Al3Ru4W (Pmmm, orthorhombic)
functional: DFT-PBEsol
min. optical phonon freq. at Γ (imag. as negative): 84.81 cm-1
electron-phonon coupling constant λ: 0.280
electron mean free path at 300 K: 9.542 nm

RhRuZrSc (F-43m, cubic)
functional: revTPSS
atomic volume: 16.7 A^3/atom

Ge2Sc (Fmmm)
functional: r2SCAN+SOC
density of electronic states g(E) within roughly 0.4 eV on either side of the Fermi level: 0.573 states/eV per atom

PtIrSi2 (Pmn21, orthorhombic)
functional: AM05
remark: doubtful: it includes the strain energy of another functional's geometry
E_form: -0.81 eV/atom

Al2Ga2N3P (Cmm2, orthorhombic)
functional: PET-MAD-S 1.6 (machine-learned potential)
atomic volume: 12.9 A^3/atom

Ru6Nb4YLa (I4/mmm, tetragonal)
functional: MACE-MPA-0 (machine-learned potential)
E_form: -0.25 eV/atom

strontium orthotitanate (Sr2TiO4) (Pbam, orthorhombic)
functional: DFT (r2SCAN)
mh* (harmonic average over directions): 1.236 mₑ

Ga4HgZnAg2La2 (C222, orthorhombic)
functional: DFT-PBEsol
E_form: -0.50 eV/atom

Pd9Al2In (Immm)
functional: PET-MAD-S 1.6 (machine-learned potential)
atomic volume: 15.0 A^3/atom

RhZrHf4 (P4/mmm, tetragonal)
functional: PET-OMat-S (machine-learned potential)
remark: without LO-TO splitting
top zone-centre optical mode: 150 cm-1

MgO (P42/mnm), -1.5% uniaxial strain along [110]
functional: DFT (r2SCAN)
lattice constant a: 5.448 Å
unit-cell edge length c: 3.287 Å
density: 2.745 g/cm^3
avg. NN distance rNN: 1.946 Å
min. Mg–1NN distance: 1.942 Å
maximum first-shell Mg–neighbour separation r_max: 1.988 Å
measured: unstrained MgO (Fm-3m): density 3.58 g/cm³ (Irtran 5)

Al3AsSb2 (P3m1, trigonal)
functional: DFT (r2SCAN)
calculated Eg: 0.83 eV

Hg3MgS4 (P-4m2, tetragonal)
functional: PET-MAD-S 1.6 (machine-learned potential)
B0: 55 GPa

Zr3AuZn2 (P4/mmm)
functional: DFT (r2SCAN)
E_form: -0.37 eV/atom

GaInSc2LuN5 (Imm2, orthorhombic)
functional: DFT-PBEsol
remark: doubtful: the cell and its end members may not have kept one structure
formation energy referenced to the Imm2 phases of Sc3InGaN5 and Lu3InGaN5: 14.76 meV per atom

Na4AuIBrCl (P2/m)
functional: r2SCAN+D4
highest Γ-point phonon frequency of the simulation cell: 200.4 cm-1
formation energy referenced to the P2/m phases of Na4AuBr2Cl and Na4AuI2Cl: -1.749 meV per atom

In3Ni2CuMg3 (P-62m, hexagonal)
functional: DFT-PBEsol
E_form: -0.11 eV/atom

In3BN3P (P3m1, trigonal), (11-20) in-plane biaxial strain of -2%
functional: DFT (r2SCAN)
strain-induced change in total energy: 10.54 meV per atom
average in-plane stress (tensile positive): -5.750 GPa

InAuPdTi (F-43m, cubic)
functional: hybrid DFT (HSE06)
min. optical phonon freq. at Γ (imag. as negative): 83.54 cm-1

Sr3Sc2O6 (I4/mmm)
functional: DFT-PBEsol
atomic volume: 14.7 A^3/atom

BaKSb (F-43m, cubic)
functional: DFT-PBEsol
Voigt–Reuss–Hill shear modulus: 9.78 GPa
Young's modulus (Voigt–Reuss–Hill average): 25.42 GPa
C11: 37.13 GPa
C12: 13.25 GPa
C44: 8.55 GPa

CeNaS2 (R-3m, rhombohedral)
functional: PET-OMat-S (machine-learned potential)
atomic volume: 25.0 A^3/atom

AgSO4 (I-4)
functional: hybrid DFT (HSE06)
calculated Eg: 0.00 eV

CuIrNb2 (P4/mmm, tetragonal)
functional: DFT-PBEsol
atomic volume: 15.2 A^3/atom